[OFR2] Ce2N2Cl5 [Cmmm], external pressure of 4 GPa: computed band gap = 0.0 eV
[DFT (PBEsol)] RbCNS [Pbcm] (remark: doubtful): hole mass (harmonic mean over directions) = 1.543 m_e
[PET-OMat-S (machine-learned potential)] CoCuNaTeSe [P3m1] (remark: without LO-TO splitting): highest zone-center phonon = 219 cm⁻¹
[r²SCAN+D3(BJ)] C5H7Br2N5 [Pnma], on the lattice of C5H7Cl2N5: computed band gap = 2.7 eV